Simulation summary

| Crystal | Space group | Theory | Remark | Mixing enthalpy with respect to I4mm MgSn3O4 and I4mm MgGe3O4 [meV/atom] |
|---|---|---|---|---|
| Sn2MgGeO4 | I4mm, no. 107 | LDA | doubtful: it includes the strain energy of another functional's geometry | 9.253 |